Computed values

BaLiIn3 (I-4m2, no. 119)
functional: MACE-MPA-0 (machine-learned potential)
remark: without LO-TO splitting
highest zone-center phonon frequency: 226 cm⁻¹

ScZr2Al6 (P6/mmm, no. 191)
functional: PET-OMat-S (machine-learned potential)
remark: without LO-TO splitting
highest zone-center phonon frequency: 404 cm⁻¹